Si(100)-(2×1), with one H on each dimer atom, carrying the product of Si-H* + Ru(cymene)(chd) → Si-Ru(cymene)(chd·H)*, H2 adsorbed, 1.18 nm² cell by r2SCAN+rVV10 (remark: the precursor's own reaction is doubtful) → change in the cell's dipole moment on adsorption (positive if its positive end points outward) -0.01 e Å, zero-point correction to the adsorption energy 0.03 eV, harmonic entropy of adsorption (250 °C, 1 bar) -56 J/(mol K)